DFT results

We ran LAK on cubic PbTiO3 (Pm-3m) (started as Pm-3m) and found that its computed minimum direct band gap is 2.192 eV. When scheelite HfGeO4 is calculated with PBE0@PBE, the computed minimum direct band gap is 7.110 eV. When 1T-HfS2 (P-3m1) (-2% (0001) biaxial strain) is calculated with HSE03, the computed minimum direct band gap is 2.354 eV. We ran r2SCAN0 on ordered Hf0.25Zr0.75O2 (Pmm2) and found that its computed minimum direct band gap is 7.028 eV.